Relaxed structures from a DFT study of interstitial O near the interface of SiO2 on the polar faces of Al0.25Ga0.75N

They can include metastable forms and reference structures, such as a clean host or a free molecule. Learned potentials proposed many of the starting structures, and made any amorphous part.

A periodic cell (Al20Ga59H6N75O74Si33), relaxed in r2SCAN:
267
Lattice="11.4786 0 0 -0.4415 11.4701 0 0.8757 -0.6175 24.9292" pbc="T T T"
N 8.545 7.168 0.457
N 5.406 7.884 0.571
N 2.327 8.793 0.595
N 9.447 4.112 0.69
N 6.273 4.895 0.743
N 0.182 6.405 0.74
N 4.644 11.132 0.691
N 1.056 3.344 0.846
N 3.281 5.702 0.754
N 10.796 9.537 0.836
N 7.775 10.293 0.834
N 1.91 0.361 0.852
N 10.401 1.073 0.915
N 7.26 1.892 0.861
N 4.157 2.696 0.981
Ga 8.075 5.377 1.233
Ga 4.083 9.329 1.242
Ga 1.924 7.036 1.341
Ga 10.339 7.69 1.25
Ga 7.208 8.474 1.256
Al 1.096 10.017 1.315
Ga 6.82 0.087 1.401
Ga 3.741 0.862 1.381
Al 0.622 1.6 1.443
Ga 9.056 2.353 1.403
Ga 2.794 3.952 1.449
Ga 11.187 4.66 1.358
Al 5.027 6.155 1.352
Al 9.501 10.803 1.421
Ga 5.943 3.165 1.49
N 8.062 5.434 3.226
N 10.294 7.706 3.223
N 7.165 8.459 3.219
N 4.138 9.221 3.245
N 1.114 9.976 3.236
N 6.804 0.082 3.333
N 3.733 0.852 3.334
N 0.644 1.622 3.313
N 9 2.384 3.346
N 11.193 4.668 3.3
N 5.021 6.211 3.261
N 1.984 6.993 3.313
N 9.458 10.767 3.299
N 5.935 3.196 3.408
N 2.823 3.984 3.378
Ga 1.957 0.315 3.907
Ga 10.343 1.097 3.928
Ga 9.412 4.191 3.924
Al 6.341 4.97 3.909
Al 3.281 5.736 3.923
Ga 0.177 6.46 3.898
Ga 8.529 7.208 3.882
Al 5.441 7.975 3.87
Al 2.402 8.751 3.899
Ga 10.799 9.487 3.877
Ga 7.68 10.247 3.914
Ga 4.595 11.014 3.936
Ga 7.236 1.871 3.979
Ga 4.146 2.652 3.963
Ga 1.047 3.41 3.958
N 1.95 0.335 5.846
N 6.343 4.968 5.809
N 3.254 5.746 5.824
N 8.537 7.237 5.84
N 5.434 8.016 5.781
N 2.422 8.733 5.826
N 10.788 9.503 5.823
N 10.335 1.1 5.865
N 7.21 1.834 5.912
N 4.135 2.646 5.901
N 1.009 3.432 5.888
N 9.457 4.205 5.873
N 0.197 6.44 5.867
N 7.639 10.294 5.873
N 4.616 11.003 5.899
Al 1.943 6.974 6.427
Al 6.784 0.079 6.486
Ga 3.715 0.836 6.488
Ga 0.628 1.614 6.488
Ga 9.001 2.389 6.462
Ga 5.918 3.186 6.496
Ga 2.795 3.952 6.467
Al 11.197 4.686 6.463
Ga 8.096 5.455 6.517
Ga 5.03 6.238 6.509
Ga 10.315 7.734 6.465
Ga 7.192 8.495 6.502
Al 4.16 9.247 6.457
Ga 1.07 10.023 6.466
Ga 9.446 10.77 6.455
N 11.195 4.661 8.348
N 1.942 6.953 8.328
N 6.777 0.102 8.383
N 3.685 0.882 8.443
N 0.661 1.573 8.43
N 8.994 2.381 8.381
N 2.82 3.914 8.402
N 10.289 7.766 8.412
N 4.195 9.226 8.37
N 1.079 10.089 8.43
N 9.453 10.763 8.392
N 5.88 3.227 8.45
N 8.048 5.439 8.473
N 5.075 6.242 8.503
N 7.149 8.475 8.466
Al 4.129 2.673 8.945
Ga 0.13 6.458 8.947
Ga 2.394 8.754 8.915
Ga 10.321 1.097 8.985
Ga 7.223 1.906 9.025
Ga 9.429 4.162 9.03
Ga 3.289 5.681 9.038
Ga 7.673 10.277 9.007
Ga 4.575 11.038 9.027
Al 1.968 0.364 9.056
Ga 1.042 3.387 9.052
Al 6.333 4.95 9.144
Ga 8.529 7.235 9.111
Ga 10.791 9.532 9.083
Al 5.436 8.003 9.155
N 4.094 2.728 10.782
N 2.372 8.682 10.845
N 10.309 1.117 10.889
N 9.441 4.104 10.943
N 0.163 6.487 10.872
N 7.705 10.289 10.924
N 1.998 0.386 11.007
N 7.266 1.915 10.973
N 1 3.308 11
N 3.215 5.721 11.024
N 4.541 11.021 11.017
N 6.321 4.937 11.109
N 8.547 7.242 11.051
N 5.354 8.079 11.144
N 10.838 9.576 11.083
Al 1.885 6.951 11.183
Ga 6.803 0.113 11.517
Ga 3.81 0.999 11.496
Ga 11.206 4.674 11.538
Ga 9.444 10.829 11.546
Al 0.557 1.535 11.576
Al 9.028 2.367 11.565
Ga 5.832 3.084 11.578
Ga 1.192 10.043 11.582
Ga 2.76 3.892 11.661
Ga 8.168 5.409 11.672
Ga 7.228 8.537 11.688
Al 3.952 9.331 11.65
Ga 4.979 6.222 11.817
Ga 10.341 7.738 11.751
O 5.103 1.998 13.029
O 2.663 9.728 13.087
O 11.712 0.947 13.192
H 2.813 3.801 13.179
O 6.938 -0.07 13.286
O 9.309 2.132 13.259
O 11.383 5.166 13.272
H 10.543 7.862 13.264
O 8.687 5.272 13.392
O 7.531 8.909 13.456
O 4.963 6.114 13.65
O 9.079 11.038 13.756
Si 10.294 1.081 13.973
Si 7.493 10.404 14.039
Si 10.077 5.26 14.202
Si 5.217 2.31 14.634
O 3.257 7.747 14.728
Si 2.961 9.324 14.683
O 6.37 3.471 14.777
O 4.327 10.135 14.901
Si 4.128 6.395 15.003
O 3.727 2.725 15.108
O 10.153 4.018 15.227
O 2.992 5.249 15.249
O 10.078 6.573 15.191
O 10.626 1.472 15.504
O 6.882 10.46 15.548
O 5.656 1.071 15.556
O 1.155 3.253 15.677
O 1.774 9.641 15.735
Si 2.694 3.755 15.804
Si 5.354 10.962 15.836
O 7.736 5.608 15.911
Si 11.069 2.97 16.012
Si 7.115 4.094 16.087
Si 8.92 6.694 16.297
O 5.033 6.582 16.378
O 8.563 8.284 16.503
O 10.779 9.77 16.563
O 8.138 3.024 16.742
Si 0.825 9.454 17.055
O 5.93 4.273 17.184
Si 9.366 9.448 17.313
O 4.853 10.644 17.328
O 3.02 3.752 17.367
O 10.631 3.087 17.579
O 8.479 10.775 17.619
Si 5.568 5.761 17.713
O 0.859 7.94 17.687
O 9.439 6.228 17.762
Si 9.075 2.988 18.079
O 1.302 10.539 18.184
O 6.896 6.281 18.549
Si 3.054 4.629 18.702
O 1.739 5.578 18.764
O 4.349 5.61 18.758
O 9.808 8.962 18.802
Si 5.297 -0.328 18.864
O 8.904 1.611 18.885
Si 8.388 0.093 18.956
O 4.394 1.017 19.043
Si 8.424 5.798 18.952
Si 1.305 7.115 19.033
O 8.583 4.185 19.069
O 6.81 0.105 19.156
O 2.603 7.913 19.542
Si 1.574 -0.384 19.721
O 3.177 3.481 19.823
O 4.373 9.875 19.753
O 2.022 1.15 19.959
Si 3.463 1.906 20.048
Si 9.857 9.882 20.147
O 11.065 10.942 20.139
O 11.61 7.005 20.174
O 8.961 6.478 20.32
O 8.529 10.777 20.252
Si 3.172 9.078 20.505
O 1.993 10.169 20.731
Si 10.245 7.186 21.013
O 9.989 8.761 21.286
O 4.244 1.957 21.464
O 3.528 8.354 21.882
O 5.819 -0.117 22.084
Si 5.191 1.273 22.553
O 10.293 6.595 22.568
O 6.741 6.849 22.583
O 7.706 5.93 23.17
O 6.328 2.131 23.328
O 11.481 4.279 23.277
O 5.435 4.569 23.27
O 1.609 7.291 23.324
O 1.59 0.618 23.416
O 10.33 1.839 23.378
O 8.831 3.935 23.391
O 2.717 4.57 23.394
Si 2.96 8.176 23.434
O 5.375 8.882 23.497
O 7.709 10.841 23.532
O 4.252 6.762 23.624
Si 9.102 6.766 23.648
O 8.537 8.274 23.561
O 2.474 9.759 23.606
O 10.293 10.243 23.609
Ga 5.92 10.58 23.624
O 4.147 0.743 23.746
Ga 7.037 3.829 23.711
Ga 1.19 5.562 23.703
Si 10.276 3.379 23.803
Si 5.799 7.41 23.805
Ga 11.339 0.464 23.868
Si 4.106 5.101 23.908
Si 2.836 -0.168 24.012
Si 8.81 9.806 23.995
H 11.655 8.968 24.74
H 8.114 1.253 24.766
H 1.978 2.756 24.751
H 5.106 2.094 24.894

A periodic cell (Al20Ga59H6N75O74Si33), relaxed in r2SCAN:
267
Lattice="11.4786 0 0 -0.4415 11.4701 0 0.8757 -0.6175 24.9292" pbc="T T T"
N 2.318 8.844 0.432
N 8.513 7.177 0.484
N 4.647 11.091 0.558
N 9.415 4.155 0.692
N 3.299 5.713 0.736
N 0.173 6.449 0.716
N 5.437 7.928 0.695
N 6.253 4.89 0.751
N 1.891 0.423 0.871
N 10.376 1.128 0.948
N 7.243 1.913 0.889
N 1.045 3.393 0.86
N 10.787 9.57 0.858
N 7.819 10.303 0.876
N 4.16 2.703 1.003
Ga 10.312 7.719 1.241
Ga 4.119 9.328 1.188
Ga 6.805 0.083 1.342
Ga 3.772 0.846 1.329
Ga 11.167 4.702 1.347
Ga 8.046 5.409 1.259
Ga 1.935 7.043 1.271
Ga 7.234 8.502 1.324
Al 1.083 10.069 1.295
Ga 9.028 2.396 1.43
Al 5.028 6.172 1.386
Al 0.598 1.658 1.473
Ga 5.934 3.175 1.533
Ga 2.795 3.971 1.452
Al 9.512 10.851 1.471
N 8.049 5.454 3.248
N 10.289 7.727 3.22
N 4.124 9.233 3.213
N 1.121 9.989 3.208
N 6.793 0.091 3.303
N 3.741 0.857 3.299
N 0.639 1.648 3.334
N 11.183 4.694 3.293
N 5.02 6.22 3.285
N 1.988 7.021 3.261
N 7.175 8.483 3.269
N 9.465 10.797 3.335
N 8.991 2.41 3.369
N 5.928 3.211 3.438
N 2.818 4.002 3.381
Ga 1.965 0.333 3.89
Ga 9.405 4.217 3.937
Al 6.335 4.984 3.936
Al 3.275 5.755 3.917
Ga 0.179 6.487 3.881
Ga 8.531 7.226 3.904
Al 5.435 7.994 3.869
Al 2.404 8.767 3.885
Ga 10.803 9.503 3.878
Ga 7.675 10.276 3.925
Ga 4.592 11.022 3.921
Ga 10.34 1.128 3.95
Ga 7.226 1.871 3.982
Ga 4.136 2.657 3.959
Ga 1.041 3.44 3.961
N 1.951 0.345 5.833
N 6.34 4.981 5.829
N 3.245 5.762 5.819
N 5.427 8.032 5.783
N 2.42 8.744 5.814
N 10.792 9.515 5.824
N 10.333 1.116 5.881
N 7.205 1.841 5.916
N 4.127 2.654 5.897
N 1.005 3.448 5.89
N 9.455 4.22 5.884
N 0.199 6.455 5.856
N 8.539 7.251 5.857
N 7.637 10.313 5.883
N 4.614 11.012 5.89
Al 1.94 6.989 6.427
Al 6.779 0.089 6.494
Ga 3.714 0.843 6.487
Ga 0.631 1.626 6.486
Ga 8.994 2.402 6.468
Ga 5.912 3.191 6.497
Ga 2.792 3.965 6.464
Al 11.196 4.703 6.465
Ga 8.094 5.469 6.529
Ga 5.023 6.254 6.51
Ga 10.319 7.747 6.47
Ga 7.189 8.51 6.504
Al 4.156 9.26 6.458
Ga 1.073 10.036 6.466
Ga 9.445 10.782 6.46
N 11.195 4.672 8.349
N 1.94 6.964 8.327
N 6.773 0.109 8.391
N 3.685 0.887 8.441
N 0.663 1.579 8.428
N 8.989 2.387 8.387
N 2.82 3.922 8.398
N 10.291 7.774 8.418
N 4.191 9.235 8.372
N 1.081 10.099 8.43
N 9.451 10.768 8.398
N 5.878 3.23 8.45
N 8.048 5.448 8.481
N 5.071 6.25 8.505
N 7.146 8.484 8.471
Al 4.127 2.678 8.945
Ga 2.393 8.761 8.923
Ga 10.322 1.105 8.984
Ga 7.219 1.911 9.033
Ga 1.042 3.393 9.047
Ga 9.429 4.168 9.029
Ga 3.284 5.689 9.037
Ga 0.131 6.467 8.953
Ga 7.67 10.284 9.015
Ga 4.573 11.046 9.038
Al 1.971 0.372 9.063
Al 6.33 4.954 9.139
Ga 8.528 7.245 9.116
Ga 10.794 9.54 9.088
Al 5.434 8.011 9.157
N 4.093 2.73 10.78
N 10.309 1.119 10.888
N 9.442 4.102 10.939
N 0.165 6.49 10.878
N 2.371 8.686 10.853
N 7.703 10.291 10.935
N 2.002 0.393 11.011
N 7.263 1.916 10.985
N 0.999 3.307 10.993
N 3.211 5.723 11.022
N 4.542 11.025 11.027
N 6.322 4.933 11.098
N 8.546 7.247 11.058
N 10.841 9.579 11.088
Al 1.886 6.956 11.197
N 5.352 8.079 11.15
Ga 6.803 0.114 11.539
Ga 3.815 1.006 11.527
Ga 11.207 4.672 11.527
Ga 9.444 10.83 11.543
Al 0.558 1.535 11.577
Al 9.028 2.368 11.569
Ga 5.826 3.082 11.576
Al 3.951 9.336 11.65
Ga 1.191 10.053 11.598
Ga 2.757 3.892 11.654
Ga 8.166 5.407 11.662
Ga 7.225 8.541 11.702
Ga 4.982 6.214 11.801
Ga 10.342 7.742 11.754
O 5.057 1.946 13.019
O 2.62 9.764 13.09
O 11.708 0.931 13.19
H 2.805 3.786 13.171
O 6.96 -0.047 13.311
O 9.311 2.116 13.259
O 11.386 5.131 13.269
H 10.546 7.856 13.268
O 8.684 5.242 13.379
O 7.506 8.913 13.475
O 4.99 6.026 13.628
O 9.082 11.02 13.782
Si 10.291 1.062 13.975
Si 7.49 10.405 14.07
Si 10.075 5.226 14.187
Si 5.18 2.253 14.629
O 3.247 7.689 14.557
Si 2.987 9.274 14.644
O 6.356 3.398 14.744
O 4.394 10.03 14.805
Si 4.114 6.356 14.94
O 3.701 2.706 15.106
O 10.131 3.992 15.221
O 2.968 5.229 15.21
O 10.083 6.541 15.169
O 10.619 1.449 15.508
O 5.569 1.001 15.56
O 6.873 10.459 15.584
O 1.128 3.237 15.665
Si 2.664 3.743 15.782
O 1.914 9.546 15.815
Si 5.314 10.89 15.826
O 7.714 5.598 15.863
Si 11.046 2.95 16.011
Si 7.089 4.08 16.034
O 4.991 6.597 16.324
Si 8.916 6.668 16.262
O 8.62 8.27 16.479
O 10.937 9.615 16.569
O 8.106 3.022 16.713
O 5.884 4.277 17.106
Si 0.967 9.374 17.134
O 2.969 3.767 17.346
Si 9.492 9.389 17.285
O 4.696 10.505 17.267
O 8.7 10.782 17.53
O 10.594 3.067 17.576
Si 5.539 5.765 17.645
O 9.419 6.181 17.725
O 1.055 7.908 17.866
Si 9.03 2.973 18.055
O 1.393 10.515 18.226
O 6.869 6.278 18.476
Si 3.078 4.591 18.706
O 4.337 5.617 18.708
Si 8.453 0.027 18.835
O 8.826 1.588 18.839
O 9.879 8.912 18.792
Si 4.878 10.974 18.812
O 6.878 -0.146 18.852
O 1.756 5.502 18.915
Si 8.382 5.78 18.905
O 8.533 4.167 19.049
O 4.49 0.885 19.062
Si 1.347 7.037 19.227
Si 1.644 -0.423 19.762
O 3.308 3.404 19.763
O 4.389 9.731 19.753
O 2.611 7.741 19.939
O 2.122 1.105 20
Si 3.579 1.838 20.021
Si 9.902 9.845 20.129
O 11.548 6.905 20.24
O 8.58 10.759 20.167
O 11.13 10.889 20.159
O 8.87 6.496 20.267
Si 3.234 9.041 20.671
O 2.051 10.14 20.79
Si 10.154 7.136 21.025
O 9.981 8.729 21.28
O 4.412 1.966 21.404
O 6.561 -0.413 21.548
O 3.627 8.545 22.173
O 5.222 -0.338 22.291
O 10.095 6.475 22.538
Si 5.131 1.296 22.643
O 6.11 8.638 23.194
O 6.476 1.853 23.329
O 5.312 4.056 23.306
O 11.474 4.304 23.294
O 2.752 4.731 23.344
O 1.519 7.367 23.284
O 10.202 1.915 23.386
O 8.779 4.083 23.381
O 7.415 6.246 23.396
Ga 6.181 10.4 23.375
O 1.497 0.871 23.497
O 4.739 6.544 23.525
Si 2.718 8.4 23.526
O 8.716 8.332 23.569
O 2.153 9.934 23.616
O 10.405 10.299 23.644
O 8.319 -0.518 23.652
Ga 7.03 3.676 23.744
Ga 1.19 5.603 23.688
Si 8.968 6.745 23.674
O 3.989 0.966 23.78
Si 10.218 3.459 23.803
Si 6.171 7.228 23.85
Ga 11.252 0.574 23.898
Si 4.209 5.045 23.87
Si 2.709 0.01 24.05
Si 8.931 9.833 24.047
H 8.094 1.268 24.794
H 1.953 2.765 24.764
H 11.599 9.048 24.767
H 5.102 2.137 24.921

A periodic cell (Al20Ga59H6N75O74Si33, charge +1, net moment 1 μB), relaxed in r2SCAN:
267
Lattice="11.4786 0 0 -0.4415 11.4701 0 0.8757 -0.6175 24.9292" pbc="T T T"
N 2.294 8.836 0.426
N 8.496 7.171 0.484
N 5.429 7.947 0.64
N 4.636 11.049 0.579
N 9.402 4.144 0.676
N 6.241 4.884 0.732
N 3.296 5.718 0.698
N 0.156 6.434 0.689
N 1.035 3.386 0.84
N 10.753 9.555 0.844
N 7.79 10.322 0.833
N 1.878 0.406 0.855
N 10.374 1.119 0.921
N 7.227 1.89 0.864
N 4.135 2.687 0.94
Ga 10.303 7.703 1.243
Ga 4.068 9.289 1.227
Ga 3.728 0.851 1.322
Ga 11.153 4.689 1.339
Ga 8.035 5.39 1.258
Ga 1.909 7.021 1.264
Ga 7.245 8.512 1.318
Al 1.046 10.06 1.29
Ga 6.812 0.079 1.387
Ga 9.021 2.383 1.413
Ga 2.784 3.967 1.424
Al 5.016 6.15 1.381
Al 9.493 10.849 1.449
Al 0.591 1.65 1.459
Ga 5.91 3.161 1.504
N 8.037 5.445 3.237
N 1.974 7.01 3.244
N 10.277 7.717 3.211
N 7.16 8.481 3.25
N 4.11 9.221 3.204
N 1.105 9.98 3.197
N 6.777 0.083 3.31
N 3.73 0.848 3.278
N 0.629 1.64 3.317
N 8.978 2.4 3.349
N 11.172 4.686 3.279
N 5.01 6.22 3.265
N 9.446 10.79 3.313
N 5.912 3.203 3.407
N 2.812 3.996 3.351
Ga 1.949 0.325 3.888
Ga 10.329 1.12 3.944
Ga 9.396 4.206 3.933
Al 6.324 4.973 3.927
Al 3.262 5.746 3.911
Ga 0.165 6.476 3.883
Ga 8.52 7.215 3.902
Al 5.428 7.985 3.874
Al 2.381 8.756 3.886
Ga 10.785 9.497 3.875
Ga 7.669 10.269 3.936
Ga 4.574 11.019 3.931
Ga 7.215 1.875 3.981
Ga 4.124 2.652 3.953
Ga 1.033 3.432 3.952
N 1.942 0.339 5.825
N 6.328 4.974 5.816
N 3.236 5.757 5.807
N 0.19 6.45 5.848
N 8.527 7.246 5.848
N 5.418 8.027 5.777
N 2.41 8.738 5.805
N 10.78 9.511 5.815
N 10.323 1.111 5.87
N 7.194 1.838 5.907
N 4.117 2.648 5.884
N 0.998 3.444 5.877
N 9.445 4.214 5.873
N 7.627 10.308 5.88
N 4.602 11.006 5.885
Al 1.931 6.983 6.429
Al 6.769 0.087 6.497
Ga 3.702 0.841 6.491
Ga 0.621 1.623 6.485
Ga 8.986 2.397 6.47
Ga 5.9 3.188 6.5
Ga 2.784 3.96 6.465
Al 11.187 4.697 6.463
Ga 8.083 5.462 6.527
Ga 5.013 6.247 6.513
Ga 10.308 7.742 6.471
Ga 7.179 8.504 6.51
Al 4.144 9.253 6.463
Ga 1.062 10.03 6.468
Ga 9.438 10.78 6.464
N 11.188 4.669 8.344
N 1.934 6.962 8.324
N 6.765 0.107 8.387
N 3.677 0.887 8.439
N 0.656 1.577 8.423
N 8.982 2.385 8.384
N 5.869 3.228 8.448
N 2.815 3.92 8.396
N 10.284 7.771 8.413
N 4.182 9.232 8.372
N 1.074 10.095 8.428
N 9.445 10.767 8.394
N 8.04 5.444 8.475
N 5.064 6.247 8.502
N 7.139 8.481 8.468
Ga 2.384 8.758 8.933
Ga 10.315 1.102 8.989
Ga 7.212 1.909 9.037
Al 4.12 2.677 8.953
Ga 1.036 3.392 9.05
Ga 9.422 4.166 9.032
Ga 3.276 5.687 9.044
Ga 0.125 6.464 8.956
Ga 7.665 10.283 9.016
Ga 4.565 11.044 9.042
Al 1.963 0.37 9.064
Al 6.324 4.951 9.145
Ga 8.522 7.24 9.117
Ga 10.785 9.538 9.092
Al 5.426 8.009 9.162
N 4.09 2.729 10.787
N 10.306 1.119 10.89
N 9.437 4.104 10.941
N 0.159 6.49 10.878
N 2.366 8.686 10.867
N 7.7 10.291 10.931
N 1.998 0.391 11.01
N 7.258 1.916 10.985
N 0.997 3.31 10.992
N 3.206 5.723 11.027
N 4.536 11.025 11.027
N 6.319 4.933 11.104
N 8.542 7.244 11.055
N 10.835 9.58 11.088
Al 1.879 6.954 11.212
N 5.348 8.08 11.151
Ga 6.799 0.113 11.533
Ga 3.81 1.006 11.53
Ga 11.202 4.673 11.535
Al 0.556 1.54 11.576
Al 9.025 2.369 11.57
Ga 5.823 3.083 11.59
Ga 1.186 10.054 11.598
Ga 9.439 10.832 11.556
Ga 2.753 3.892 11.665
Ga 8.165 5.408 11.674
Ga 7.223 8.539 11.697
Al 3.948 9.338 11.668
Ga 4.979 6.216 11.809
Ga 10.336 7.741 11.757
O 5.066 1.968 13.039
O 2.663 9.762 13.115
O 11.718 0.951 13.192
H 2.802 3.784 13.183
O 6.947 -0.068 13.303
O 9.312 2.13 13.262
O 11.392 5.138 13.273
H 10.542 7.856 13.271
O 8.694 5.258 13.389
O 7.532 8.909 13.465
O 4.985 6.041 13.634
O 9.093 11.032 13.745
Si 10.299 1.079 13.972
Si 7.507 10.404 14.049
Si 10.085 5.235 14.2
O 3.256 7.698 14.611
Si 5.199 2.269 14.65
Si 2.998 9.283 14.684
O 6.375 3.413 14.77
O 4.396 10.038 14.903
Si 4.13 6.364 14.962
O 3.726 2.713 15.152
O 10.147 3.997 15.232
O 2.991 5.232 15.245
O 10.098 6.549 15.187
O 10.623 1.452 15.509
O 5.608 1.013 15.571
O 6.925 10.47 15.57
O 1.147 3.235 15.687
Si 2.681 3.749 15.82
O 1.889 9.559 15.831
Si 5.376 10.911 15.849
O 7.747 5.59 15.901
Si 11.061 2.95 16.02
Si 7.112 4.076 16.066
O 5.031 6.6 16.333
Si 8.944 6.668 16.294
O 8.63 8.267 16.524
O 8.12 3.007 16.744
O 10.913 9.662 16.658
O 5.91 4.281 17.142
Si 0.962 9.4 17.168
O 4.883 10.552 17.342
O 2.964 3.787 17.392
Si 9.462 9.394 17.355
O 10.613 3.061 17.587
O 8.599 10.744 17.64
Si 5.575 5.778 17.659
O 9.457 6.187 17.758
O 1.074 7.94 17.913
Si 9.055 2.968 18.079
O 1.426 10.533 18.256
O 6.902 6.29 18.498
Si 3.118 4.622 18.741
O 4.371 5.653 18.724
Si 5.355 -0.452 18.885
O 8.864 1.592 18.886
Si 8.411 5.78 18.927
O 9.865 8.911 18.859
Si 8.453 0.044 18.962
O 1.812 5.548 18.981
O 4.458 0.894 19.081
O 8.56 4.168 19.071
O 6.876 -0.059 19.178
Si 1.372 7.073 19.274
Si 1.665 -0.368 19.773
O 3.38 3.445 19.81
O 4.428 9.743 19.791
O 2.075 1.186 19.962
Si 3.558 1.862 20.039
O 2.586 7.82 20.041
Si 9.931 9.846 20.191
O 11.174 10.867 20.208
O 8.886 6.487 20.305
O 11.564 6.907 20.269
O 8.633 10.787 20.277
Si 3.251 9.124 20.718
O 2.134 10.285 20.837
Si 10.174 7.134 21.044
O 10.002 8.721 21.336
O 4.328 1.882 21.465
O 6.348 8.412 21.744
O 5.761 -0.295 22.09
O 3.651 8.678 22.257
Si 5.213 1.147 22.555
O 10.129 6.479 22.572
O 6.161 8.614 23.061
O 5.358 4.151 23.241
O 1.545 7.307 23.226
O 6.438 1.878 23.348
O 11.476 4.258 23.27
O 2.752 4.707 23.315
O 10.185 1.887 23.383
O 8.777 4.069 23.367
O 7.436 6.215 23.354
O 1.542 0.888 23.489
O 4.717 6.582 23.48
Si 2.664 8.393 23.54
O 7.771 10.862 23.514
O 8.646 8.313 23.572
O 10.347 10.32 23.604
Ga 6.008 10.547 23.61
O 4.119 0.645 23.717
Ga 7.028 3.655 23.72
Ga 1.178 5.563 23.662
Si 8.989 6.735 23.681
O 1.966 9.867 23.658
Si 10.209 3.436 23.788
Si 4.201 5.046 23.832
Ga 11.283 0.573 23.872
Si 6.184 7.094 23.857
Si 2.701 -0.056 24.026
Si 8.881 9.838 23.998
H 1.933 2.753 24.744
H 8.087 1.251 24.768
H 11.576 9.031 24.752
H 5.094 2.107 24.855
